Computed values

Within r2SCAN+rVV10, Hg3TaSe2F6 [C2/m] is found to have an effective mass of electrons in the layer plane of 1.3 m_0, an electron DOS mass mde of 2.4 m_0, an effective density of states in the conduction band at 300 K of 9.4e+19 per cm³, an E(next same-spin CB) − E(lowest CB) of 0.73 eV, a hole eff. mass of 1.9 m_0 and an in-plane hole effective mass m*h,∥ of 1.5 m_0.